First-principles data

AuAlSbCl in #160, at 1.5 GPa by SevenNet-l3i5 (machine-learned potential) → volume per atom 23.3 Å³ per atom
MoSn2 in #180 by LDA → volume per atom 18.7 Å³ per atom